r²SCAN+rVV10 predicts that Ba6P3Br2Cl in P-3m1 has a modulus of the chlorine nuclear quadrupole coupling e²Qq/h of 2.92 MHz and a highest ν<sub>NQR</sub>(Cl) of 1.46 MHz.